{"compound": "La₂AgGa₇", "space_group": "P4mm", "method": "r²SCAN", "mean Bader basin volume (La) [Å³]": 23.4, "mean Bader basin volume (Ag) [Å³]": 22.2, "mean Bader basin volume (Ga) [Å³]": 19.5}
{"compound": "Fr₂SnCl₆", "space_group": "Fm-3m", "method": "r2SCAN+rVV10", "mean Bader basin volume (Fr) [Å³]": 40.0, "mean Bader basin volume (Sn) [Å³]": 12.4, "mean Bader basin volume (Cl) [Å³]": 31.6}
{"compound": "Ba4US6", "space_group": "R-3c", "method": "r2SCAN+rVV10", "mean Bader basin volume (Ba) [Å³]": 27.6, "mean Bader basin volume (U) [Å³]": 19.0, "mean Bader basin volume (S) [Å³]": 32.8}
{"compound": "MgGa₂H₂F₆", "space_group": "P-3m1", "method": "r2SCAN+rVV10", "mean Bader basin volume (Mg) [Å³]": 4.4, "mean Bader basin volume (Ga) [Å³]": 11.4, "mean Bader basin volume (H) [Å³]": 11.3, "mean Bader basin volume (F) [Å³]": 16.9}